compound; case; functional; remark; quadrupole coupling C_Q of ¹⁷O [MHz]
a-InGaZnO4; "O atom (bonded to 1 In and 2 Ga; 3.20 Å from the defect) at an O vacancy holding one H (charge -1; as H on metal; the missing O was bonded to 2 In and 1 Ga; nearest metals Ga at 2.1 Å, Ga at 2.3 Å, In at 2.6 Å, In at 2.8 Å and In at 3.5 Å)"; LAK on r2SCAN geometries; "such values missed their lab check; a learned potential made the glass; it may ionize in a larger cell; metals trap two of the electrons, and in HSE06 such forms are almost never as stable as charge +1"; 3.70